At the DFT (PBE) level, iron manganese telluride (FeMn3Te4) (space group C2/m, #12) shows a Fe-site bond length averaged over the 8 nearest neighbours of 2.871 angstrom.